formula & space group & system & functional & remark & result \\
\hline
monoclinic Au₃Pt & #12 & - & MACE-MPA-0 (machine-learned potential) & without LO-TO splitting & top zone-centre optical mode 148 cm-1 \\
Sr4Pd3PtAs4 & C2 & - & PBEsol & - & longitudinal wave speed cL in a polycrystal 4.181 km s⁻¹; transverse sound velocity vt of the polycrystalline aggregate 2.185 km s⁻¹; Debye temperature from elastic constants 257.1 K \\
RbCrF6 & R-3 & - & mBJ & - & net magnetization 0.12 μB/atom \\
trigonal AlGa₃P₂Sb₂ & #156 & - & PET-OMat-S (machine-learned potential) & - & formation energy -0.21 eV atom⁻¹ \\
cubic AlPt₃ & #225 & - & AM05 & - & DOS near EF (about ±0.2 eV) 0.582 states/eV per atom; average Fermi velocity 4.228 10⁵ m/s \\
rhombohedral SnY₂CaO₆ & #146 & +4.5% (101̄0) biaxial strain & MACE-MPA-0 (machine-learned potential) & - & energy difference ΔE with respect to the unstrained lattice 33.10 meV per atom; average in-plane stress (σxx + σyy)/2 (tensile > 0) 7.949 GPa \\
orthorhombic In₄PAsSb₂ & #25 & - & PET-OMat-S+D3(BJ) (machine-learned potential) & - & V/N 30.9 A^3/atom \\
trigonal In₂CCl₂ & #164 & - & PET-MAD-S 1.6 (machine-learned potential) & - & min. optical phonon freq. at Γ (imag. as negative) 76.53 cm-1 \\
tetragonal WNbO₄ & #113 & - & r2SCAN & - & DOS near EF (about ±0.4 eV) 0.341 states/eV per atom \\
TaNbPt2Pd8 & C2/m & - & PBEsol & - & min. optical phonon freq. at Γ (imag. as negative) 72.03 cm-1 \\
CuAu-ordered copper aluminum diselenide & - & uniaxial [110] strain of +1.6%, laterally clamped & HSE06+D3 & without LO-TO splitting & top zone-centre optical mode 380 cm-1 \\
orthorhombic SnInAu & #46 & - & HSE06 & - & DOS near EF (about ±0.2 eV) 0.366 states/eV per atom \\
monoclinic In₂Ag₃I₅ & #12 & - & HSE06 & - & formation energy -0.46 eV atom⁻¹ \\
trigonal AlIn₃As₂Sb₂ & #156 & - & GAM & without LO-TO splitting & top zone-centre optical mode 308 cm-1 \\
Al3B2As5 & Imm2 & - & HSE06 & - & lattice parameter along the a axis 3.714 Å; unit-cell parameter b 18.69 Å; c lattice constant 5.437 Å; mass density 4.199 g/cm^3; average distance from each atom to its closest neighbor 2.208 Å; shortest bond length from As to its first coordination sphere 2.090 Å \\
tetragonal Sc₂Se & #129 & using the Sc₂S cell parameters & HSE03 & - & min. optical phonon freq. at Γ (imag. as negative) 98.25 cm-1 \\